Task: estimate the rev-vdW-DF2 result for an ordered monolayer of the alcohol C18H38O (R-OH → RO* + ½ H2, R = octadecyl) on clean (110) facet of RuAl (3.19 molecules per nm², 2 per cell) (remark: this kind of calculation missed its lab check; r2SCAN+rVV10's magnetism here may be an artefact; such changes were mostly too negative).
Answer: overlayer-induced change in work function ΔW -1.57 eV

Task: estimate the r²SCAN+rVV10 on rev-vdW-DF2 geometries result for an ordered monolayer of the carboxylic acid C12H25NO2 (R-COOH → RCOO* + ½ H2, R = 11-aminoundecyl) on pristine (110) facet of W (3.54 molecules per nm², 1 per cell) (remark: this kind of calculation missed its lab check; such changes were mostly too negative; a carboxylate has bent over, and binds through its carbon too).
Answer: overlayer-induced change in work function ΔW -2.15 eV

Q: What does BEEF-vdW on rev-vdW-DF2 geometries give for an ordered monolayer of the thiol C12H23F3S (R-SH → RS* + H*, R = 12,12,12-trifluorododecyl, H* on a surface anion) on bare rutile TiO2(110) (3.49 molecules per nm², 2 per cell) (remark: this kind of calculation missed its lab check; sensitive to the slab's thickness; such changes were mostly too negative)?
A: The WF shift vs. uncoated substrate (flat-band vacuum-level step) is 0.59 eV.

Q: What does BEEF-vdW on rev-vdW-DF2 geometries give for an ordered monolayer of the thiol C11H22S (R-SH → RS* + ½ H2, R = undec-10-enyl) on pristine (111) facet of Al (4.84 molecules per nm², 1 per cell) (remark: this kind of calculation missed its lab check; such changes were mostly too negative; a thicker slab binds a little more weakly)?
A: The overlayer-induced change in work function ΔW is -0.56 eV.

Task: estimate the r²SCAN+rVV10 on rev-vdW-DF2 geometries result for an ordered monolayer of the amine C18H39N (R-NH2 → RNH2*, R = octadecyl) on bare rutile SnO2(110) (4.66 molecules per nm², 2 per cell) (remark: this kind of calculation missed its lab check; sensitive to the slab's thickness; such changes were mostly too negative; not every molecule is bonded to the surface).
Answer: WF shift vs. uncoated substrate (flat-band vacuum-level step) -2.26 eV

Task: estimate the BEEF-vdW on rev-vdW-DF2 geometries result for an ordered monolayer of the carboxylic acid C13H23F3O2 (R-COOH → RCOO* + ½ H2, R = 12,12,12-trifluorododecyl) on pristine (111) facet of Pt (4.28 molecules per nm², 2 per cell) (remark: this kind of calculation missed its lab check; such changes were mostly too negative).
Answer: overlayer-induced change in work function ΔW -0.43 eV

Task: estimate the optB88-vdW on rev-vdW-DF2 geometries result for an ordered monolayer of the carboxylic acid C7H5F9O2 (R-COOH → RCOO* + ½ H2, R = 1H,1H,2H,2H-perfluorohexyl) on clean (110) facet of NiAl (2.89 molecules per nm², 1 per cell) (remark: this kind of calculation missed its lab check; such changes were mostly too negative; noisy by about 0.05 eV).
Answer: overlayer-induced change in work function ΔW 0.12 eV

Q: What does rev-vdW-DF2 give for an ordered monolayer of the amine C4H11N (R-NH2 → RNH2*, R = butyl) on pristine (111) facet of Ag (4.63 molecules per nm², 1 per cell) (remark: this kind of calculation missed its lab check; such changes were mostly too negative)?
A: The overlayer-induced change in work function ΔW is -2.36 eV.

Task: estimate the rev-vdW-DF2 result for an ordered monolayer of the alcohol C12H26O (R-OH → RO* + ½ H2, R = dodecyl) on pristine (111) facet of Rh (5.36 molecules per nm², 1 per cell) (remark: this kind of calculation missed its lab check; such changes were mostly too negative).
Answer: overlayer-induced change in work function ΔW -1.67 eV

Q: What does r²SCAN+rVV10 on rev-vdW-DF2 geometries give for an ordered monolayer of the sulfonic acid C6H6O3S (R-SO3H → RSO3* + ½ H2, R = phenyl) on pristine (111) facet of Ir (3.93 molecules per nm², 2 per cell) (remark: this kind of calculation missed its lab check; such changes were mostly too negative)?
A: The overlayer-induced change in work function ΔW is -3.24 eV.

Q: What does rev-vdW-DF2 give for an ordered monolayer of the phosphonic acid C7H9O3P (R-PO(OH)2 → RPO3H* + ½ H2, R = benzyl) on bare Ni(111) (3.21 molecules per nm², 1 per cell) (remark: this kind of calculation missed its lab check; such changes were mostly too negative)?
A: The overlayer-induced change in work function ΔW is -1.50 eV.

Task: estimate the optB88-vdW on rev-vdW-DF2 geometries result for an ordered monolayer of the amine C4H11N (R-NH2 → RNH2*, R = butyl) on pristine (110) facet of Nb (3.72 molecules per nm², 2 per cell) (remark: this kind of calculation missed its lab check; such changes were mostly too negative; noisy by about 0.05 eV).
Answer: overlayer-induced change in work function ΔW -2.35 eV